Calculated properties

Compound, Case, Functional, Remark, Result
Si-N bond-breaking reaction in wet etching of silicon nitride (modeled as a Si(NHSiH3)F2-NHSiH3 cluster) by aqueous HF2⁻ with NH4⁺, "3 further explicit waters, etchant at 1 mol/L, its parts already together, associative path", ωB97M-V/SMD//B3LYP-D4, this method missed its lab check; the change with temperature is unreliable; ωB97M-V's Si-N barriers are far below those from measured etch rates, "effective activation Gibbs energy at 80 °C (maximum rise above the lowest preceding minimum, reactants included) 44.6 kJ/mol; log10(k_Eyring/s⁻¹) per bond at 80 °C with 1 mol/L pre-associated etchant 6.3"
Si–O bond cleavage in Si(OH)2F-OSiH3 (a cluster model of SiO2) by F⁻ in aqueous solution, "6 further explicit waters, etchant at 1 mol/L, associative path", ωB97M-V/SMD//B3LYP-D4, this method missed its lab check; the change with temperature is unreliable, "effective activation Gibbs energy at 80 °C (maximum rise above the lowest preceding minimum, reactants included) 68.0 kJ/mol; log10 of the Eyring rate constant per bond (s⁻¹) at 80 °C and 1 M etchant 2.8"
"Ge-Si bond breaking by acid hydrolysis (H3O⁺, aqueous) in the GeH(SiH3)2-SiH3 cluster model of SiGe", "3 further explicit waters, etchant at 1 mol/L, direct path with no adduct", ωB97M-V/SMD//B3LYP-D4, this method missed its lab check; the change with temperature is unreliable; ωB97M-V's barriers for Ge and SiGe are far above those from measured etch rates, "effective activation Gibbs energy at 80 °C (maximum rise above the lowest preceding minimum, reactants included) 218.5 kJ/mol; log10 of the Eyring rate constant per bond (s⁻¹) at 80 °C and 1 M etchant -19.4; effective activation Gibbs energy at 160 °C (maximum rise above the lowest preceding minimum, reactants included) 232.7 kJ/mol; log10 of the Eyring rate constant per bond (s⁻¹) at 160 °C and 1 M etchant -15.1"
Si–O bond cleavage in Si(OH)2F-OSiH3 (a cluster model of SiO2) by HF2⁻ in aqueous solution, "6 further explicit waters, etchant at 1 mol/L, associative path", ωB97M-V/SMD//B3LYP-D4, this method missed its lab check; the change with temperature is unreliable, "effective activation Gibbs energy at 80 °C (maximum rise above the lowest preceding minimum, reactants included) 48.4 kJ/mol; log10 of the Eyring rate constant per bond (s⁻¹) at 80 °C and 1 M etchant 5.7"
acid hydrolysis of the Si-O bond in Si(OH)3-OH by aqueous H3O⁺, "no further explicit waters, etchant at 1 mol/L, associative path", ωB97M-V/SMD//B3LYP-D4, this method missed its lab check; the change with temperature is unreliable; with so few waters the barrier may be far off, "effective activation Gibbs energy at 80 °C (maximum rise above the lowest preceding minimum, reactants included) 50.9 kJ/mol; log10 of the Eyring rate constant per bond (s⁻¹) at 80 °C and 1 M etchant 5.3; effective activation Gibbs energy at 160 °C (maximum rise above the lowest preceding minimum, reactants included) 59.0 kJ/mol; log10 of the Eyring rate constant per bond (s⁻¹) at 160 °C and 1 M etchant 5.8"
cleavage of the Si–Cl bond in Si(SiH3)3–Cl (a cluster model of halogen-etched silicon) by HF in aqueous solution, "2 further explicit waters, etchant at 1 mol/L, associative path", ωB97M-V/SMD//B3LYP-D4, this method missed its lab check; the change with temperature is unreliable, "effective activation Gibbs energy at 80 °C (maximum rise above the lowest preceding minimum, reactants included) 68.3 kJ/mol; log10 of the Eyring rate constant per bond (s⁻¹) at 80 °C and 1 M etchant 2.8"
aqueous-phase F⁻ + Si(OH)3-Si(OH)3 step cleaving the Si-Si bond (cluster representation of silicon), "3 further explicit waters, etchant at 1 mol/L, associative path", ωB97M-V/SMD//B3LYP-D4, this method missed its lab check; the change with temperature is unreliable, "effective activation Gibbs energy at 80 °C (maximum rise above the lowest preceding minimum, reactants included) 75.1 kJ/mol; log10 of the Eyring rate constant per bond (s⁻¹) at 80 °C and 1 M etchant 1.8"
the aqueous cleavage of the Si-O bond of Si(OH)2F-OSi(OH)3 (a cluster model of SiO2) by HF2⁻, "2 further explicit waters, etchant at 1 mol/L, associative path", ωB97M-V/SMD//B3LYP-D4, this method missed its lab check; the change with temperature is unreliable, "effective activation Gibbs energy at 80 °C (maximum rise above the lowest preceding minimum, reactants included) 39.0 kJ/mol; log10 of the Eyring rate constant per bond (s⁻¹) at 80 °C and 1 M etchant 7.1"
"Si–H bond of SiH(CH3)2–H, a cluster model of hydrogen-rich SiC or SiCO, cleaved by OH⁻ in water", "3 further explicit waters, etchant at 1 mol/L, associative path", ωB97M-V/SMD//B3LYP-D4, this method missed its lab check; the change with temperature is unreliable, "effective activation Gibbs energy at 80 °C (maximum rise above the lowest preceding minimum, reactants included) 85.3 kJ/mol; log10 of the Eyring rate constant per bond (s⁻¹) at 80 °C and 1 M etchant 0.2"